Within HSE, As2CaZn2 in P-3m1, No. 164 is found to have a theoretical band gap of 1.23 eV. Within optB86b-vdW, Au4P2S6 in C2/m, No. 12 is found to have an average volume per atom of 24.6 Å3/atom.